Computed values

Q: What does PBEsol + Landauer transport give for the Co_Ni defect at the Σ9 (221)[1-10] symmetric tilt GB in CsCl-type NiAl (number of solute atoms per unit GB area = 1.35 nm⁻²) (remark: the same calculation in r2SCAN missed its lab check on pure metals' clean boundaries; a lower structure may exist; the solute hardly binds there; the solute's site lies off the boundary plane; what a magnetic solute adds depends strongly on the functional; the functionals differ on the solute's moment; may not be converged; its magnetic state is unsure)?
A: The specific resistance for spin-up electrons is 2.12 fΩ m² and the specific resistance for spin-down electrons is 2.12 fΩ m².